DFT results

| formula | space group | functional | E_form [eV/atom] |
|---|---|---|---|
| BaAlGaB2O7 | R3 | DFT (PBEsol) | -2.6 |